- TaS (P-6m2): PBEsol with the coupling to phonons electronic specific heat coefficient γ 5.12 mJ/(mol K²)
- tetragonal Ni2BeZn2 (I4/mmm, No. 139): r2SCAN meta-GGA theoretical electronic band gap 0.00 eV
- cubic YbAg3 (Pm-3m, No. 221): GGA-PBE magnetic moment 0.00 μ_B/atom
- trigonal Ca2Zr2S5 (P-3m1, No. 164), wavelength: 633, thickness: 10: PBE, from the optical spectrum conduction-electron plasma energy 3.10 eV
- rhombohedral Ca2AlSiH2 (R3m, No. 160): r2SCAN+rVV10 E_form -0.49 eV/atom
- BaPdSb (P63/mmc): r2SCAN meta-GGA electron-phonon resistivity at 300 K 32.9 μΩ-cm
- trigonal Ba3Ir2H12 (P-3m1, No. 164): HSE06 hybrid DFT theoretical smallest valence-to-conduction band separation at the same k-point 4.49 eV
- Ca4AsCl5 (Cmmm): r2SCAN with independent particles and HSE06's gap, at long wavelengths long-wavelength birefringence in the independent-particle approximation 0.017, static refractive index in the independent-particle approximation 1.90
- BaUO2F4 (I-4): r2SCAN meta-GGA D_calc 4.61 g cm⁻³, E_compound − E_competing phases 148 meV atom⁻¹, cohesive energy per atom 5.71 eV/atom
- hexagonal Sc5Ga3 (P6_3/mcm, No. 193): GGA-PBEsol D_calc 4.42 g cm⁻³, N(E_F) 1.28 per eV per atom
- orthorhombic LuYS3 (Imm2, No. 44): r2SCAN+rVV10 volume per atom 24.9 Å^3/atom
- trigonal Li7Ge2 (P-3m1, No. 164): GGA-PBEsol theoretical electronic band gap 0.00 eV